First-principles data

Task: estimate the DFT-LDA result for TiTaFeRh (F-43m).
Answer: formation energy -0.39 eV per atom

Task: estimate the r2SCAN+D3(BJ) result for In2Ga2SSe5 (P-3m1).
Answer: formation energy -0.59 eV per atom

Q: What does GGA-PBEsol give for FePdNi (Imm2)?
A: The formation energy is -0.03 eV per atom.

Q: What does HSE give for CaPt2ZnSi (P4/nmm)?
A: The formation energy is -0.96 eV per atom.

Task: estimate the GGA-PBEsol result for HfZrTi6Ge4 (Amm2).
Answer: formation energy -0.70 eV per atom

Task: estimate the GGA-PBEsol result for KNaBeGeBr6 (R3).
Answer: formation energy -1.24 eV per atom

Q: What does GGA-PBEsol give for HfMo2Se2Te4 (P3m1) (remark: doubtful: it includes the strain energy of another functional's geometry)?
A: The formation energy is -0.51 eV per atom.

Q: What does PBEsol+SOC give for BaSr2S3 (C2/c)?
A: The formation energy is -2.18 eV per atom.

Q: What does BEEF-vdW give for Ba4PtAu (C2/m)?
A: The formation energy is -0.64 eV per atom.

Task: estimate the GGA-PBEsol result for Ti7Si4 (R-3m).
Answer: formation energy -0.62 eV per atom

Q: What does r²SCAN give for Mg6NiGa2 (P-62m)?
A: The formation energy is -0.14 eV per atom.

Task: estimate the HSE result for Ir4PtNi (Pm) (remark: doubtful: it includes the strain energy of another functional's geometry).
Answer: formation energy 0.07 eV per atom

Task: estimate the HSE result for Pb3SnSeTe2S (C2).
Answer: formation energy -0.44 eV per atom

Task: estimate the r2SCAN+rVV10 result for PdAu2InBi (P3m1).
Answer: formation energy -0.01 eV per atom

Task: estimate the SevenNet-0 (machine-learned potential) result for CSi3 (P-4m2) (remark: doubtful: it relaxed to a cell whose proportions differ from the given one's by over 8%).
Answer: formation energy 0.12 eV per atom

Q: What does GGA-PBEsol give for Sc4AsTe4 (C2/m)?
A: The formation energy is -1.31 eV per atom.